First-principles data

orthorhombic Ni2PtCo3Fe6 (space group Imm2), point defect Pt_Co^0 (site 3 of 3), cell size N_atoms = 36 by PBEsol -> mean outward shift of the defect site's first shell of neighbours 0.056 Å, largest shift of a host atom 0.089 Å
CoAg3C6N6 (space group P-31m), neutral N-on-C antisite, 32-atom cell by r2SCAN -> mean outward shift of the defect site's first shell of neighbours 0.180 Å, largest shift of a host atom 0.385 Å
monoclinic In8TeS3Se4 (space group Pm), point defect V_In^0 (site 8 of 8), cell size N_atoms = 32 by r2SCAN+D3(BJ) -> mean outward shift of the defect site's first shell of neighbours -0.311 Å, largest shift of a host atom 1.418 Å
La8AsP3Te4 (space group R-3m), neutral As-on-Te antisite (site 2 of 2), 32-atom cell by r2SCAN -> mean outward shift of the defect site's first shell of neighbours -0.148 Å, largest shift of a host atom 0.150 Å
CoNi3Si8 (space group Fmmm), neutral Ni vacancy (site 1 of 2), 24-atom cell by r2SCAN -> mean outward shift of the defect site's first shell of neighbours -0.103 Å, largest shift of a host atom 0.105 Å
MgMnC2O6 (space group R-3), neutral Mn vacancy, 40-atom cell by r2SCAN -> mean outward shift of the defect site's first shell of neighbours 0.143 Å, largest shift of a host atom 0.221 Å
TiMoPd6 (space group Pmm2), neutral Mo vacancy, 32-atom cell by r2SCAN -> mean outward shift of the defect site's first shell of neighbours 0.002 Å, largest shift of a host atom 0.042 Å
AgCu7 (space group P2/m), neutral Ag vacancy, 32-atom cell by r2SCAN -> mean outward shift of the defect site's first shell of neighbours -0.060 Å, largest shift of a host atom 0.156 Å